compound	space group	system	theory	remark	result
isolated slab with 6 metal-atom layers built from bulk ferroelectric Pca21 HfO2 in the (010) orientation	-	polar along c, each face carrying 2 HF per 26 Å² surface cell	one-shot HSE06 on r²SCAN+rVV10 orbitals and geometries	not checked against measurements	γ_surf (mean of both faces, relative to the crystal and free HF at 0 K) -0.79 J m-2; excess energy over the bulk monoclinic (P21/c) polymorph and free HF molecules at 0 K -145.1 meV per cation; energy of the uncleaved crystal above the bulk monoclinic phase (space group P21/c) 71.9 meV per cation; adsorption energy per HF relative to the bare film (negative if favorable) -2.240 eV
gas-phase protolysis Ru(C2H5)Cp(CO)2 + HCl → RuCpCl(CO)2 + C2H6	-	-	ωB97X-D3(BJ)	-	first reactant's reacting Ru–C bond length 2.13 Å; MBO of the reacting Ru–C bond in reactant 1 0.91; Hirshfeld charge of Ru in the first reactant 0.33 e; H–Cl interatomic distance for the bond undergoing reaction in the second reactant 1.28 Å; BO_Mayer(H–Cl) of the reacting bond in reactant 2 0.99
one W atom on free-standing graphene with a single C vacancy	-	-	HSE06+rVV10 on r²SCAN+rVV10 geometries	the same calculation in r2SCAN+rVV10 missed its lab check	E_bind at the most favourable binding site, free-atom reference, positive when bound 8.56 eV; transition-state energy relative to the isolated atom, for passage through the sheet -4.22 eV; energy at the most stable site relative to an adatom on the pristine sheet -8.01 eV; ΔETS for passing through the sheet (ref. adatom on pristine sheet) -3.66 eV
gallium arsenide	-	gallium-site barium, q = -1, Ba relaxed off-site, no electron–phonon scattering, defect density 1e20 cm⁻³	PBEsol (partly with r²SCAN force constants) + T-matrix and Boltzmann transport	the same calculation in r2SCAN missed its lab check on dopants that give free carriers; the defect's scattering is probably a little low; from a small supercell, whose images affect the defect strongly; rough, as an atom is too loosely held to be harmonic	mean phonon relaxation rate due to defect scattering at 0.5 THz 150 ns⁻¹; mean phonon relaxation rate due to defect scattering at 1 THz 12 ns⁻¹; mean phonon relaxation rate due to defect scattering at 1.5 THz 110 ns⁻¹; mean phonon relaxation rate due to defect scattering at 2 THz 92 ns⁻¹; mean phonon relaxation rate due to defect scattering at 3 THz 69 ns⁻¹; mean phonon relaxation rate due to defect scattering at 4 THz 90 ns⁻¹
isolated slab with 12 metal-atom layers built from bulk ferroelectric Pca21 ZrO2 in the (101) orientation	-	polarization along c, 1 F⁻ adsorbed on the positive surface and 1 O replaced by F on the negative surface per 37 Å² cell	one-shot HSE06 on r²SCAN+rVV10 orbitals and geometries	this method missed its lab check; the k-mesh can miss a band edge	ionisation potential from the bulk valence band maximum at the positively polarised face 7.59 eV; E_vac − E_VBM(bulk) at the negative polar surface 8.12 eV
gaseous HfCl⁺	-	singlet, cation of: hafnium monochloride	PBE0-D3(BJ)//ωB97X-D3(BJ)	-	ΔE(singlet → triplet) excluding zero-point energy 0.13 eV
clean (0001) surface of ruthenium	-	reaction [C5H6O2]H* + AlMe2(OiPr) → [C5H6O2]AlMe(OiPr)* + CH4 (AlMe2(OiPr) = isopropoxodimethylaluminium) at a full inhibitor layer of acetylacetone (enol) (bound by Hacac → C5H7O2* + ½ H2; 2.5 per nm²), lateral cell area: 1.57 nm²	r²SCAN+rVV10	-	H–C distance between the reacting atoms in the transition state 1.48 Å; Al–O distance between the reacting atoms in the transition state 1.87 Å; O–H distance between the reacting atoms in the transition state 1.23 Å; Al–C distance between the reacting atoms in the transition state 2.09 Å
amorphous ternary oxide containing indium and zinc in a mole ratio of 5 to 1	-	O atom (bonded to 3 In; 3.16 Å from the defect) at an O vacancy (charge 0; the missing O was bonded to 3 In; nearest metals In at 1.9 Å, In at 2.5 Å, In at 2.5 Å, In at 3.1 Å and In at 3.3 Å)	r2SCAN meta-GGA	not checked against measurements; a learned potential made the glass; it may ionize in a larger cell; with the core hole its sign may differ	initial-state contribution to the O 1s binding energy shift from the average over O atoms in the defect-free film -0.34 eV; initial-state contribution to the O 1s binding energy shift, referenced to the same atom with no defect present 0.09 eV
Ta(N(CH3)2)(NH3) adsorbed on N-terminated ε-TaN(10-11)	-	-	rev-vdW-DF2	-	minimum adsorbate–surface Ta–N distance 2.07 Å; shortest Ta_ads–Ta_surf distance 2.87 Å; length of the longest Ta-N bond within the adsorbed species 2.30 Å; r(C–N) within the adsorbate 1.46 Å
wurtzite ZnO	P63mc	F on O's site next to a vacancy of Zn, charge 0, spin 1/2, about C1 symmetry, nucleus: Zn with 4 O at 1.94 to 2.00 Å, 2.0 Å from the atom with the most spin, the higher in isotropic coupling's size of 2 such	r²SCAN on HSE06 geometries	the isotropic part lacks core polarization	⁶⁷Zn isotropic hyperfine interaction A_iso -19.3 MHz; Zn-67 anisotropic HFCC A_dip (A∥ = A_iso + 2A_dip) -2.23 MHz
corundum-type gallium oxide	-	gallium-site tantalum	r²SCAN with HSE06 band edges + a polaron self-interaction correction	-	0–0 transition energy for hole capture starting from charge state +1 4.03 eV; dFC (hole capture, initial charge state +1) 1.03 eV; average phonon energy for hole capture in charge state +1 79 meV; lower bound on the Huang–Rhys factor S for hole capture in charge state +1 13.1; classical activation energy for non-radiative capture of a hole by the defect with charge +1 2.18 eV; spectral width of the emission at T = 300 K (h⁺ capture, initial q = +1) 0.70 eV
zb-AlN with 12.5% of the cations replaced by Be and 4.17% of the N sites left vacant for charge compensation	-	zero stress, one Al42Be6N46 special quasirandom structure (SQS)	HSE06 on r²SCAN+rVV10 geometries	not checked against measurements	total energy relative to the wurtzite structure 90.7 meV per formula unit